Q: What does ωB97M-V/SMD//B3LYP-D4 give for the aqueous-phase indium–phosphorus bond oxidation of In(OH)₂(H₂O)-PH₂ (a model cluster for InP) with H₂O₂ as the oxidizing agent and H₃O⁺ present (3 additional explicit water molecules, 1 M preassociated etchant, stepwise oxidation) (remark: this method missed its lab check; probably too high, as this functional overestimates saddles with a long O-O bond; includes the metal's uptake of water; the metal may hold too few waters)?
A: The Gibbs energy of the first transition state relative to the separated reactants (P-O forms, O-O breaks and 2 H transfers, 25 °C) is 55.0 kJ/mol.

Q: What does DFT-r2SCAN give for wurtzite AlN alloyed with Gd at 8.33% of the cation sites ((0001) film, -1% biaxial strain, Al₄₄Gd₄N₄₈ SQS cell, homogeneous polarization switching via the h-BN-like structure) (remark: not checked against measurements)?
A: The ferroelectric switching barrier is 501.8 meV per formula unit and the energy difference between the reversed and initial states at fixed dopant positions is 0.8 meV per formula unit.

Task: estimate the HISS result for interstitial H in amorphous In-Ga oxide (In:Ga = 2:1) (remark: a learned potential made the glass; not checked against measurements; some of its traps are shallow in r2SCAN, and may ionise in a larger cell).
Answer: standard deviation of the (+1/-1) charge transition level over sites 0.25 eV and standard deviation of the (+1/-1) charge transition level over sites, after any downhill hop in each charge state 0.24 eV

Q: What does r2SCAN+rVV10 give for the removal of one surface atom as SnF4(g) on surface-fluorinated rutile SnO₂(110) with F in terminal (4.7 nm⁻²) and bridging (4.7 nm⁻²) sites, plus 2 F in place of each of 3.1 O atoms per nm² (1.29 nm² surface cell) (remark: not checked against measurements; a rebuilt layer, which a real surface needn't reach; an upper bound; sensitive to the slab's thickness)?
A: The energy of removal at the most favourable site found, using surface ligands where any are needed is 1.20 eV.

Q: What does RPBE on r2SCAN geometries give for Ag diffusing by the vacancy mechanism in tetragonal molybdenum disilicide [#139] (occupying the Si lattice site, associated with a missing Si atom) (remark: the same calculation in r2SCAN missed its lab check; may not be converged with the cell's size)?
A: The Ea for diffusion at constant cv is 0.92 eV.

Q: What does RPBE//PBE0-D3(BJ) give for the gas-phase reaction Al(CH3CH(CH2)CH3)2(dmap) → Al(dmap) + CH3CH(CH3)CH2CH2CH(CH3)CH3 (dmap: 1-dimethylamino-2-propoxide) (remark: not checked against measurements)?
A: The enthalpy of reaction at 298 K is 85.1 kJ mol⁻¹.

Task: estimate the scalar-relativistic r2SCAN result for an isolated neutral Ge–Br atom pair (Φ = V/VC, with VC the bare-nucleus Coulomb repulsion, lowest electronic state found) (remark: not checked against measurements).
Answer: screening function at r = 0.25 Å 0.176, screening function at r = 0.3 Å 0.137, screening function at r = 0.35 Å 0.106, screening function at r = 0.4 Å 0.0846, screening function at r = 0.45 Å 0.0681 and screening function at r = 0.5 Å 0.0551

Q: What does ωB97M-V//ωB97X-D3(BJ) give for the gas-phase dissociation ZrCl3⁺ → ZrCl2 + Cl⁺ (remark: not checked against measurements)?
A: The energy change on dissociation at 0 K is 10.37 eV.

Task: estimate the DFT-r2SCAN result for interstitial oxygen in low-density amorphous InGaZnO₄ (5.24 g/cm³) (at a site where it rests at charge 0 as a peroxide ion, with O bonded to Ga at 1.87 Å, Zn at 2.11 Å, and O bonded to Ga at 1.91 Å, In at 2.54 Å) (remark: a learned potential made the glass; not checked against measurements, and a related check on crystals missed; a single hole may be bound too weakly; one site in one model; a lower form of another sort isn't counted; the holes would rather be in the valence band).
Answer: (-/2-) defect level below the bottom of the conduction band 1.29 eV and (-/2-) defect level above the top of the valence band -0.04 eV

Q: What does HSE06-D3(BJ) on r2SCAN+rVV10 geometries give for a parallel bilayer of GaSe-type AlTe on InSe sliding from AbbA BccB to AbbA CaaC stacking (atomic planes listed from the bottom, A/B/C for anions, layers strained to share one in-plane unit cell) (remark: not checked against measurements)?
A: The Δ(V_vac,top − V_vac,bottom) is 18.8 mV and the switchable out-of-plane polarization P_2D (half the absolute change in dipole per area) is 0.083 pC/m.

Task: estimate the DD-r2SCAN result for the Va_O defect in monoclinic zirconia (3-fold Zr-coordinated O site, mean distance 2.09 Å, total magnetic moment 0 μB for q = +2 and 1 μB for q = +1) (remark: such values missed their lab check).
Answer: FWHM at 0 K of the luminescence from electron capture by a centre of charge +2 0.52 eV

Q: What does r2SCAN+rVV10 give for Ca/Zr co-doped rocksalt AlN with 16.7% Ca and 16.7% Zr on the cation sites (unstressed, disorder represented by a single Al₃₂Ca₈Zr₈N₄₈ quasirandom cell)?
A: The average effective coordination number of N is 4.7 and the mean bond length of nitrogen atoms is 2.072 Å.

Q: What does r2SCAN+rVV10//rev-vdW-DF2 give for Hacac adsorbed on Mo(321) (Hacac: acetylacetone (enol)) (remark: the same calculation in rev-vdW-DF2 missed its lab check on binding energies)?
A: The harmonic free energy of adsorption at 10 Pa and 200 °C is -1.88 eV, the harmonic free energy of adsorption at 10 Pa and 300 °C is -1.59 eV and the harmonic free energy of adsorption at 10 Pa and 400 °C is -1.30 eV.

Task: estimate the r2SCAN+rVV10 result for a 5-atom Pt cluster on bare cubic TaN(100), distorted (lowest form found, unreacted with the surface) (remark: this method missed its lab check; rests on an intact structure that is metastable against reacting with the surface; the program warned about an electronic state; the slab's magnetism may be an artefact; a soft, vacancy-free slab, unlike the real crystal).
Answer: adatom detachment energy (one atom, final state an isolated adatom) 1.03 eV

Q: What does r2SCAN-D4//ωB97X-D3(BJ) give for the gas-phase dissociation ZnEt2(NHMe2) → ZnEt2 + HNMe2 (remark: not checked against measurements)?
A: The BDE at 0 K is 0.46 eV.

Q: What does LAK + Boltzmann transport with a constant relaxation time give for B2 ScIr [Pm-3m] (r2SCAN structure) (remark: the same calculation in r2SCAN missed its lab check on Hall coefficients for a constant mean free path)?
A: The low-field ordinary Hall constant at 295 K (positive if hole-like) is 5.94 ×10⁻¹⁰ m³/C.

Task: estimate the CCSD(T)//ωB97X-D3(BJ) result for the gas-phase dissociative electron attachment e⁻ + AsH2(OMe) → AsH(OMe)⁻ + H (remark: not checked against measurements).
Answer: thermodynamic threshold (T = 0 K) 1.93 eV

Q: What does RPBE give for a Si dangling bond (backed by three Si, a centre of the Pb family) near the interface of SiO₂ on Si₀.₇₅Ge₀.₂₅(110) coherently strained to Si (0.9 Å into the Si0.75Ge0.25 from interface 1, total charge 0, reaction: Si• + H2 → Si-H + H) (remark: one path at one site in one model; the released atom ends up bonded, not free; the same calculation in HSE06 missed its lab check)?
A: The energy of the transition state with respect to the neutral dangling bond plus free H₂ is 1.24 eV and the reaction energy for infinitely separated reactants and products is 1.31 eV.

Task: estimate the transition-state theory on r2SCAN+rVV10 result for the reaction Si-O + NH3 → Si-NH2 + H-O of one molecule with one Si-O bond in amorphous SiOC (9 at.% C, no H, modeled as Si₄₂C₁₀O₆₄) (for cleavage of one 1.68 Å bond chosen for its low transition- and final-state energies, with attack on Si bound to 3 O and 1 C, the leaving O bridging 2 Si at 125°) (remark: not checked against measurements; the glass is a bond-switching model; no tunnelling or back reaction).
Answer: decadic logarithm of the kinetic prefactor in s⁻¹ with the zero-point vibrational term at 25 °C 13.4, lg k at 400 °C (rate constant k in s⁻¹, reactant molecule already beside the bond) 9.0, log₁₀ k_eff (effective rate per bond in s⁻¹, equilibrium with 1 bar gas, 400 °C) 6.9, decadic logarithm of the kinetic prefactor in s⁻¹ with the zero-point vibrational term at 400 °C 12.9, lg k at 900 °C (rate constant k in s⁻¹, reactant molecule already beside the bond) 10.5 and log₁₀ k_eff (effective rate per bond in s⁻¹, equilibrium with 1 bar gas, 900 °C) 6.2

Q: What does ωB97X-D3(BJ) give for the gas-phase reaction Al(CH3CH(CH3)O)(CH3)2 + HOSiH2OSiH2OH → Al(OSiH2OSiH2OH)(CH3CH(CH3)O)(CH3) + CH4 (second reactant: a molecular model of a pair of neighbouring silanols; surface modeled: silica) (remark: the new group bends back onto the metal, which a surface may not allow)?
A: The newly formed Al–O bond distance in product 1 is 1.74 Å, the MBO(Al–O) for the new bond in the first product is 0.99, the newly formed H–O bond distance in product 1 is 0.98 Å, the MBO(H–O) for the new bond in the first product is 0.86 and the Hirshfeld atomic charge of aluminum in product 1 is 0.53 e.

Task: estimate the r2SCAN-D4/SMD//B3LYP-D4 with 12 explicit outer waters result for the aqueous half-reaction [Cr(OH)2(H2O)4]⁺ + e⁻ ⇌ [Cr(OH)2(H2O)2] + 2 H2O (remark: the method's mean absolute error on like measurements is 0.30 V).
Answer: standard electrode potential relative to the standard hydrogen electrode (SHE) -1.19 V

In experiments on GaP (F-43m), the defect level above the valence band is 0.68 eV (for Cu, acceptor).
Q: What does DFT-HSE06 give for the Cu_Ga defect in zinc-blende gallium phosphide [#216] (most favourable atomic arrangement for each defect charge) (remark: not checked against measurements)?
A: The (0/-) defect level above the top of the valence band is 0.28 eV, the dε(0/-1)/dP, referenced to the VBM is -2 meV/GPa and the pressure coefficient of the depth of the (0/-1) charge transition level below the conduction band edge is -18 meV/GPa.

Task: estimate the scalar-relativistic CCSD(T) result for an isolated neutral P–Mo atom pair (lowest state found, E(AB) − E(A) − E(B)) (remark: not checked against measurements; less sure, as one determinant describes the pair poorly).
Answer: V(r = 1.1 Å) 68.95 eV

Task: estimate the r2SCAN+rVV10 result for the reaction GeH3* → GeH2* + H* (decomposition of an adsorbed fragment; the group's H moves to a surface Si atom that is two bonds from its site, and its Ge atom bonds to a surface Si atom that is bonded to its site) at the two atoms of one dimer (Si-GeH3 and Si-H) on otherwise clean Si(001)-2×1, strained by −3.0% in its plane (2.22 nm² cell) (remark: a bare dimer is flat rather than buckled in some state; a state with two lone dangling bonds may have a lower, spin-polarized form).
Answer: ZPE contribution to the reaction energy ΔE 0.01 eV